First-principles data

According to TPSS, cubic perovskite BaMoO3 (space group Pm-3m) (+3.6% biaxial strain in the (001) plane) has an electronic density of states near the Fermi level (within about 0.2 eV) of 0.437 states/eV per atom, an elastic strain energy of 33.36 meV/atom and an average in-plane stress (σ_xx + σ_yy)/2 (tensile > 0) of 10.99 GPa.
According to OFR2, HfWO4 (space group Cmmm, orthorhombic) has an electronic density of states near the Fermi level (within about 0.2 eV) of 0.728 states/eV per atom.
According to r2SCAN, Y3Ga (space group P4/mmm, tetragonal) has an electronic density of states near the Fermi level (within about 0.2 eV) of 1.044 states/eV per atom, a mean Fermi velocity ⟨v_F⟩ of 2.608 10⁵ m/s, a polarization-averaged intraband plasma energy of 3.117 eV, a basal-plane Drude plasma energy ħω_p of 3.122 eV, a c-axis Drude plasma frequency of 3.105 eV and an orientation-averaged ρλ product of 16.69 10⁻¹⁶ Ω m².
According to LDA+U, BaFeO3 (space group Pm-3m) has an electronic density of states near the Fermi level (within about 0.2 eV) of 0.189 states/eV per atom, an electron spin polarization in an energy window around E_F of 56.04 % and a maximum spin magnetic moment on a single atom of 3.635 μB.